Computed values

orthorhombic ZnAgNi2F8 in Cmmm, no. 65, neutral silver-on-nickel antisite defect (Ag(Ni)), periodic cell with 24 atoms by HISS (remark: not the ground state) -> net magnetic moment of the simulation cell (spin only) 5 μB, maximum site-projected spin moment 1.804 μB
monoclinic SnGeBi4Te8 in Cm, no. 8, nanosheet, 1L by DFT (LDA) (remark: doubtful) -> ionisation energy 5.4 eV
Si6CGe5 in C222 by hybrid DFT (HSE06) -> calculated widest band gap in the vicinity of the Fermi level 0.602 eV, calculated energy gap between occupied and unoccupied states 0.602 eV
tetragonal Al2NbTi in P4/mmm, no. 123, neutral niobium vacancy (V(Nb)), periodic cell with 32 atoms by DFT (r2SCAN) -> mean radial displacement of the defect's first coordination shell (positive outward) -0.026 angstrom, maximum change in position of a host atom 0.032 angstrom
(0001)-oriented trigonal CrMo2 surface in P-3m1, no. 164, film 5.3 angstroms in thickness by DFT (r2SCAN) -> surface formation energy 3.0 J/m2
Zr2TaFe in P4mm by PET-OMat-S (machine-learned potential) -> lowest zone-centre optic mode frequency (negative when imaginary) 78.10 cm-1
TiMoC2 in R-3m, (10-10) surface, 3.5 Å film by DFT (PBEsol) -> D(E) averaged from about 0.2 eV below to about 0.2 eV above E_F 0.606 states/eV per atom
tetragonal Sn5As4P in I4/mmm, no. 139 by DFT (LDA) (remark: doubtful: it includes the strain energy of another functional's geometry) -> E_form 0.0 eV atom⁻¹
tetragonal SnZnSb2 in I-42d, no. 122, substitutional bismuth impurity at the antimony site (Bi(Sb)), 1 in every 16 substituted by DFT (r2SCAN) (remark: doubtful: the k-mesh, or the interpolation on it, may be too coarse) -> a 6.382 angstrom, lattice parameter c 12.51 angstrom
trigonal Ti3Hf3Ge2Si in P31m, no. 157, neutral germanium-on-titanium antisite defect (Ge(Ti)), periodic cell with 27 atoms by r2SCAN+SOC -> D(E) averaged from about 0.4 eV below to about 0.4 eV above E_F 0.534 states/eV per atom
trigonal Ga2ZnSc3 in P-3m1, no. 164, substitutional tin impurity at the gallium site (Sn(Ga)) (site 2 of 3), 1 in every 12 substituted by vdW-DF3-opt1 -> D(E) averaged from about 0.4 eV below to about 0.4 eV above E_F 0.602 states/eV per atom
(110)-oriented orthorhombic In3NP2 surface in Cmc2_1, no. 36, film 11.5 angstroms in thickness by HISS -> calculated lowest direct band-gap energy E_dir 1.902 eV
tetragonal SiS2 in I-42d, no. 122, substitutional gallium impurity at the silicon site (Ga(Si)), 1 in every 8 substituted by PBEsol+D3(BJ) (remark: doubtful: the moment doesn't fit the electron count, so bands are partly filled on this k-mesh) -> net magnetic moment of the simulation cell (spin only) 0.655 μB, maximum site-projected spin moment 0.046 μB
Pd2SeS3 in P21, (100) surface, 11.5 Å film by MS-PBEl -> ionisation energy 4.8 eV
tetragonal ZnMg2O3 in I4/mmm, no. 139, substitutional phosphorus impurity at the oxygen site (P(O)) (next to 2 Mg and 4 Zn), 1 in every 15 substituted by DFT (PBEsol) -> substitution energy 6.9 eV
monoclinic Hf2Ge3SiN8 in Cm, no. 8 by r2SCAN+D3(BJ) -> calculated widest band gap in the vicinity of the Fermi level 1.693 eV, calculated energy gap between occupied and unoccupied states 1.693 eV
tetragonal Ir9ZrSc2 in P4/mmm, no. 123, neutral iridium vacancy (V(Ir)) (site 3 of 4), periodic cell with 24 atoms by hybrid DFT (HSE06) -> D(E) averaged from about 0.4 eV below to about 0.4 eV above E_F 0.651 states/eV per atom
In7GaAl2P8Sb2 in Pm by MS0 (remark: doubtful: it includes the strain energy of another functional's geometry) -> E_form -0.3 eV atom⁻¹
Ba2Rh3IrSn4 in P-4m2, neutral Ir interstitial, 30-atom cell, from the pure elements by MACE-MPA-0 (machine-learned potential) -> formation enthalpy 1.7 eV
rhombohedral Fe2BaP2O8 in R-3, no. 148, substitutional antimony impurity at the phosphorus site (Sb(P)), 1 in every 8 substituted by PBEsol+DMFT -> largest long-lived d-shell local moment in the paramagnetic state 3.855 μB, largest instantaneous d-electron local moment 3.875 μB
Ru2IrSi3 in P4/mmm, (101) surface, 8.4 Å film by hybrid DFT (HSE06) (remark: doubtful: it includes the strain energy of another functional's geometry) -> surface formation energy 1.9 J/m2
CuAl4 in R-3m, (10-11) surface, 12.1 Å film by PET-OMAD-S (machine-learned potential) -> surface formation energy 1.0 J/m2
rhombohedral NiBaF6 in R-3m, no. 166 by DFT (PBEsol) -> volume per atom 13 Å³/atom
Co4Cu in R-3m, (10-11) surface, 8.5 Å film by MS-B86bl -> net magnetization 1.4 μ_B/atom
Nb3VCr2Co2 in I4mm by DFT (LDA) (remark: doubtful: it includes the strain energy of another functional's geometry) -> mixing energy relative to V2CrCo and Nb2CrCo in the P4/mmm structure 24.33 meV per atom
orthorhombic Si4Ge3Sn in Cmm2, no. 35 by DFT (r2SCAN) -> a 7.991 angstrom, b 8.021 angstrom, lattice parameter c 5.668 angstrom
(100)-oriented monoclinic HgCd5Te6 surface in C2, no. 5, film 6.9 angstroms in thickness by DFT (r2SCAN) -> EA 3.6 eV
In3Ga5P5As3 in Pmm2, neutral P vacancy (site 1 of 5), 32-atom cell, from the pure elements by DFT (r2SCAN) -> formation enthalpy 3.0 eV
BaPtBi3 in P1, Cs substituting for Ba, 1 in 6 by DFT (PBEsol) -> substitution energy 1.6 eV
La6PS5 in C2/m by DFT (r2SCAN) -> D(E) averaged from about 0.4 eV below to about 0.4 eV above E_F 0.496 states/eV per atom
HfZr2N in Immm, (010) surface, 4.4 Å film by DFT (r2SCAN) -> surface formation energy 1.7 J/m2
(001)-oriented tetragonal NpS2 surface in P4/nmm, no. 129, film 14.9 angstroms in thickness by DFT (LDA) -> work function 4.7 eV